Calculations on the (10-10) facet of hexagonal ZnTe (P63mc, hexagonal) (3.7 Å film) with HSE06@PBE yield an ionization potential of 5.85 eV. Experimentally, ZnTe (cubic) has an ionisation energy of 5.76 eV (298 K, photoelectric threshold). With SCAN, we obtain for the (11-20) facet of trigonal Al2BAs3 (P3m1, trigonal) (7.7 Å film) an ionization potential of 5.42 eV. With DFT-HSE06, we obtain for the (110) facet of tetragonal MgZnO2 (P4/mmm, tetragonal) (8.6 Å film) an ionization potential of 5.64 eV. With DFT (LDA), we obtain for a (11-20) film of InGaN2 (about 8 Å thick (on the ordered crystal's own axes), with Bi for the outermost In) an ionization potential of 4.95 eV. With DFT-PBEsol, we obtain for a 2D form of Bi2Se3 an ionization potential of 5.96 eV. With r2SCAN+rVV10, we obtain for a 2D form of CdI2-type GeI2 (P-3m1, trigonal) (3 layers) an ionization potential of 5.96 eV. With DFT-PBEsol, we obtain for the (11-20) surface of Sr2OS (R-3m) (7.9 Å film) an ionization potential of 4.24 eV. Calculations on the (110) facet of rock salt PbSe (13.1 Å film) with DFT-PBEsol yield an ionization potential of 4.70 eV.